LiAg(001) in I4<sub>1</sub>/amd, #141, 9.1-Å-thick slab by PBE => surface energy 0.68 J m⁻²
WGeSi, (001)-oriented slab, t<sub>film</sub> ≈ 12 Å, surface ∥ parent {101}_tet, Ta replacing the outermost Ge by PBEsol => mean distance to the closest neighbouring atom 2.622 Å, thickness d from the bottommost to the topmost atom 11.30 Å, distance from a substituent to the closest unsubstituted atom of the slab 2.655 Å